DFT results

CdIn4As4S (R3m) | r2SCAN+rVV10 | electron band mass: 0.03 m₀